Computed values

unmodified nickel (111), ordered monolayer of the alkyne C8H6 (R-C≡CH → RCC* + ½ H2, R = phenyl), grafting density 3.21 molecules/nm², 1 per simulation cell | r2SCAN+rVV10 on rev-vdW-DF2 geometries (remark: not checked against measurements; uncertain by about 0.2 μB) | change in the ferromagnetic slab's spin magnetic moment on monolayer formation -1.2 μB per molecule